Calculated properties

We ran HISS on the (110) surface of Ag2PbBr4 [C2/m] (12.7 Å film) and found that its electron affinity is 3.62 eV.
We ran SOGGA on Ir2PtGe4(001) surface [C2/m] (11.3 Å thick film) and found that its vacuum work function is 4.69 eV.
When a neutral H interstitial in Co2NiCuAl4 [P4/mmm] (32-atom cell, from the pure elements) is calculated with SevenNet-l3i5 (machine-learned potential), the E_form is 0.22 eV.
We ran DFT-PBEsol on Mg2Au3AgHg3 [Cm] and found that its mean density of states in a window of roughly ±0.4 eV centred on EF is 0.245 states/eV per atom.